DFT results

Q: What does GGA-PBE give for H in W (c_Hf = 10 ppm, T = 295 °C)?
A: The E_bind (trap) is 0.239 eV.